Compound; Theory; Remark; Adatom-surface atom exchange rate per path at 25 °C [s⁻¹]; Adatom-surface atom exchange rate per path at 100 °C [s⁻¹]; Adatom-surface atom exchange rate per path at 250 °C [s⁻¹]; Adatom-surface atom exchange rate per path at 400 °C [s⁻¹]
one adsorbed Sb atom on an Cu(110) substrate; transition-state theory on RPBE with r²SCAN+rVV10's prefactor; "the same calculation in r2SCAN+rVV10 missed its lab check on barriers; the prefactor is assumed, and may be tenfold off"; 21000; 840000; 5.5e+07; 5.6e+08